tetragonal CdBaSb2 (I4/mmm), ε_biax = -4.5% in the (001) plane by r2SCAN → energy relative to the unstrained cell 41.48 meV/atom, mean in-plane stress, positive in tension -4.808 GPa
rhombohedral Sb2SSeTe (R3m), ε_biax = -2.25% in the (0001) plane by PBE+D3(BJ) → energy relative to the unstrained cell 8.300 meV/atom, mean in-plane stress, positive in tension -2.226 GPa
cubic WCuBa2O6 (Fm-3m), +2.4% shear deformation between [110] and [001] by PET-OMat-S (machine-learned potential) → energy relative to the unstrained cell 1.913 meV/atom, shear stress 1.836 GPa
orthorhombic NiNaKF4 (Fmm2), ε_biax = -2% in the (110) plane by PET-OMat-S+D3(BJ) (machine-learned potential) → energy relative to the unstrained cell 3.433 meV/atom, mean in-plane stress, positive in tension -2.031 GPa
monoclinic ordered Cd0.25Hg0.25Zn0.5Te (Cm), uniaxial strain ∥ [010]: +3%, transverse dimensions constant by PBE → energy relative to the unstrained cell 4.976 meV/atom, uniaxial stress, positive in tension 1.679 GPa
orthorhombic BiAgPCl (Pmn21), uniaxial strain ε = -1.5% along [100] by PBE+D3(BJ) → energy relative to the unstrained cell 0.917 meV/atom, uniaxial stress, positive in tension -0.844 GPa
trigonal ZnCaO2 (P3m1), +2% biaxial strain parallel to (0001), zero out-of-plane strain by PET-OMat-S (machine-learned potential) → energy relative to the unstrained cell 9.076 meV/atom, mean in-plane stress, positive in tension 5.757 GPa
antiperovskite PbCa3O, uniaxial strain ∥ [110]: +2%, transverse dimensions constant by r2SCAN+rVV10 → energy relative to the unstrained cell 3.667 meV/atom, uniaxial stress, positive in tension 2.424 GPa